TPSS run on hexagonal Hf3Zr3RuSb2 (No. 189) (remark: doubtful: it includes the strain energy of another functional's geometry) finished: ΔEf = -0.60 eV/atom
r²SCAN+D3(BJ) run on orthorhombic Lu2S3 (lutetium sulfide) (No. 62) (remark: doubtful: it includes the strain energy of another functional's geometry) finished: ΔEf = -2.38 eV/atom
PBEsol run on hexagonal ReFeGe (No. 194) finished: ΔEf = 0.19 eV/atom
PBEsol run on triclinic ordered Ba2HgAs0.5P1.5 (No. 1), P1 ordering, 38% unlike pairs (remark: doubtful: it relaxed to a cell whose proportions differ from the given one's by over 8%) finished: ΔEf = -0.89 eV/atom
PBEsol run on orthorhombic FeMnPtAu5 (No. 25) finished: ΔEf = 0.05 eV/atom
RPA@r²SCAN run on monoclinic WCo2 (No. 12) finished: ΔEf = 0.16 eV/atom
PBEsol+D3(BJ) run on Ca3Al2P4 (C2/c) (remark: doubtful: it includes the strain energy of another functional's geometry) finished: ΔEf = -1.02 eV/atom
LDA run on trigonal ordered PbZnS0.5Se1.5 (No. 156) (remark: doubtful: it includes the strain energy of another functional's geometry) finished: ΔEf = -0.40 eV/atom